First-principles data

With PBEsol ΔSCF on r2SCAN+rVV10 geometries, we obtain for a W atom (bonded to 5 Cl, and to O of the surface) of intact adsorbed WCl5 on Mo(110)-(2×1) with 0.5 ML of O in threefold hollow sites (coverage 0.89 × 10¹⁴ cm⁻²) (remark: its lab check passed, but had no case like this; partly dissociated, with a bond stretched by over 18%; its calibration, in a metal, may not carry over; at best metastable, as a reacted form is lower; about the mean of a spin-split line; may include a change of magnetic state; less sure for a transition metal in a compound) a W 4f7/2 core-level binding energy (CLBE, Fermi-level reference, aligned to one measured peak) of 32.48 eV. With r2SCAN ΔSCF on r2SCAN+rVV10 geometries, we obtain for a surface W atom (bonded to 10 W, and to 2 C of the adsorbate; 0.1 Å above the adsorbate-free surface's top heavy atom; one of 2 alike) beside intact adsorbed benzotriazole on pristine tungsten (110) substrate (coverage 0.88 × 10¹⁴ cm⁻²) (remark: its lab check passed, but had no case like this) a W 4f7/2 core-level binding energy (CLBE, Fermi-level reference, aligned to one measured peak) of 31.29 eV, a W 4f7/2 core-level shift with respect to the substrate line of -0.10 eV, an initial-state component of the W 4f7/2 binding energy shift with respect to the substrate line of 0.04 eV and a W 4f7/2 final-state shift vs. the substrate line of -0.14 eV. Calculations on a W atom (in F5W; bonded to 5 F, and to Si of the surface) of the adsorbed product of the step Si-H* + WF6 → Si-WF5* + HF on H:Si0.5Ge0.5(100)-(2×1) with both atoms of every dimer singly H-terminated (coverage 0.82 × 10¹⁴ cm⁻²) with PBEsol ΔSCF on r2SCAN+rVV10 geometries (remark: its lab check passed, but had no case like this; one random arrangement of the alloy; its calibration, in a metal, may not carry over; the product may have lower forms; less sure, as electrons probably drifted into a level that the hole pulls down; less sure for a transition metal in a compound) yield a BE(W 4f7/2) relative to E_vac of the surface prior to adsorption (single-line experimental calibration) of 39.58 eV. Calculations on a W atom (in C5O5W; bonded to 5 C, and to 3 Ir of the surface) of the adsorbed product of the step W(CO)6 → W(CO)5* + CO* on pristine iridium (111) substrate (coverage 0.98 × 10¹⁴ cm⁻²) with PBEsol ΔSCF on r2SCAN+rVV10 geometries (remark: its lab check passed, but had no case like this; its calibration, in a metal, may not carry over; the product may have lower forms; less sure for a transition metal in a compound) yield a W 4f7/2 core-level binding energy (CLBE, Fermi-level reference, aligned to one measured peak) of 30.95 eV. With RPBE ΔSCF on r2SCAN+rVV10 geometries, we obtain for a W atom (bonded to O and 4 Cl, and to 2 Rh of the surface) of intact adsorbed WOCl4 on pristine rhodium (111) substrate (coverage 1.01 × 10¹⁴ cm⁻²) (remark: its lab check passed, but had no case like this; partly dissociated, with a bond stretched by over 18%; its calibration, in a metal, may not carry over; at best metastable, as a reacted form is lower; less sure for a transition metal in a compound) a W 4f7/2 core-level binding energy (CLBE, Fermi-level reference, aligned to one measured peak) of 32.94 eV. Calculations on a W atom (bonded to 1 O at 2.12 Å and 10 W at 2.67 to 3.23 Å; in the electrode's outer plane) in a stack of W/a-Al2O3/W junction with (110)-oriented electrodes with LAK ΔSCF on r2SCAN geometries (remark: atoms' shifts narrowly missed their lab check; one small model of the interface; the stack has a lower, rebuilt form) yield a W 4f7/2 core-electron binding energy (CEBE) from the Fermi level, with one-line calibration to experiment of 31.28 eV and a shift in W 4f binding energy from its average over the electrode's interior tungsten atoms of 0.10 eV. Calculations on a W atom (bonded to 1 H at 1.89 Å, 1 O at 2.33 Å and 6 W at 2.67 to 3.22 Å; bonded to the added H; in the electrode's outer plane) at H on O's site (1.3 Å outside the electrode's outer plane) in a stack of amorphous HfO2 sandwiched between W(110) electrodes with 6.2 additional O atoms/nm² with r2SCAN ΔSCF (remark: atoms' shifts narrowly missed their lab check; one small model of the interface; the stack has a lower, rebuilt form) yield a W 4f7/2 core-electron binding energy (CEBE) from the Fermi level, with one-line calibration to experiment of 31.12 eV and a W 4f core-level shift relative to the mean binding energy inside the defect-free electrode of 0.04 eV.